DFT results

Compound  System  Theory  Remark  NQCC C_Q for Ga-71 [MHz]
a-InGaO (In:Ga = 1:5)  Ga atom (bonded to 6 O; 2.58 Å from the defect) at interstitial H (charge -1; as a hydroxyl; nearest metals Ga at 2.3 Å, Ga at 2.6 Å, In at 2.7 Å, Ga at 2.8 Å and Ga at 3.1 Å)  HSE06 on r²SCAN geometries  such values missed their lab check; a learned potential made the glass; metals trap two of the electrons, and in HSE06 such forms are almost never as stable as charge +1  -6.6